First-principles data

beta-BiI (space group C2/m), Cl substituting for I (site 2 of 2), 1 in 12 by r2SCAN+D3(BJ) → substitutional energy -0.41 eV
trigonal Nb$_2$Ru intermetallic (space group P$\bar{3}$m1, trigonal), (10$\bar{1}$0) surface plane, 7.8 Å slab by DFT-PBEsol → DOS within ~0.2 eV of E$_F$ 0.987 states/eV per atom
orthorhombic CsTlTcFCl$_5$ (space group Imm2, orthorhombic) by r2SCAN+SOC → mean atomic volume 27.4 Å3/atom
Au5Zn2 (space group C2/c), (001) surface, 3.7 Å film by DFT-r2SCAN → surface formation energy 0.98 J/m^2
tetragonal Hf$_3$ZrRh$_2$ intermetallic (space group P4mm, tetragonal) by rMS-RPBEl → DOS within ~0.4 eV of E$_F$ 0.775 states/eV per atom
Hf2TaNi (space group P4/mmm), (110) surface, 6.6 Å film by DFT-PBEsol → surface formation energy 2.08 J/m^2
Ta5As2P3 (space group P-6m2), Ge substituting for As, 1 in 6 by rev-vdW-DF2 → DOS within ~0.4 eV of E$_F$ 0.340 states/eV per atom
V3Te (space group Pm-3n) by PET-OMat-S (machine-learned potential) → mean atomic volume 14.8 Å3/atom
triclinic Hg$_2$ZnCd$_3$S$_2$Se$_4$ (space group P1, triclinic) by SG4 (remark: doubtful: the gap is so narrow that the bands may be inverted) → m$_h$* (harmonic average over directions) 0.083 m_e
BaCoF6 (space group R-3m), neutral Co vacancy, 32-atom cell, from the pure elements by r2SCAN+rVV10 (remark: doubtful: it includes the strain energy of another functional's geometry) → E$_f$ 11.46 eV
tetragonal Sc$_2$RuNi intermetallic (space group P4/mmm, tetragonal), (110) surface plane, 6.7 Å slab by DFT (LDA) → theoretical energy band gap 0.00 eV
Zr4ZnO2 (space group P21/m), neutral Zr-on-Zn antisite, 28-atom cell by DFT-r2SCAN → DOS within ~0.4 eV of E$_F$ 0.486 states/eV per atom